According to DFT (LDA), TaNbV2N4 (Pmm2) has a formation energy from the elements of -1.51 eV atom⁻¹.

At the MACE-MPA-0 (machine-learned potential) level, MgSnTeO6 (P312, trigonal) shows a formation energy from the elements of -1.76 eV atom⁻¹.

At the mBEEF level, Sc2AuAg3 (P4mm, tetragonal) (remark: doubtful: it includes the strain energy of another functional's geometry) shows a formation energy from the elements of -0.55 eV atom⁻¹.

At the PET-MAD-S 1.6 (machine-learned potential) level, IrBiTe (P213, cubic) shows a formation energy from the elements of -0.30 eV atom⁻¹.

According to MS2, Mg5Y3 (I4/mmm, tetragonal) has a formation energy from the elements of -0.10 eV atom⁻¹.

According to r2SCAN+rVV10, SrRhGe2Si (I4mm) has a formation energy from the elements of -0.61 eV atom⁻¹.

At the rev-vdW-DF2 level, Ru2AlP (P4/mmm) shows a formation energy from the elements of -0.55 eV atom⁻¹.

According to SevenNet-0 (machine-learned potential), Li3AgSi2O6 (P21, monoclinic) has a formation energy from the elements of -2.21 eV atom⁻¹.